PET-MAD-S 1.6 (machine-learned potential) run on BeCd3Se4 (space group I-42m) finished: K_0 = 55 GPa
PBEsol run on TiTaNb2 (space group Pmmm, orthorhombic) finished: K_0 = 171 GPa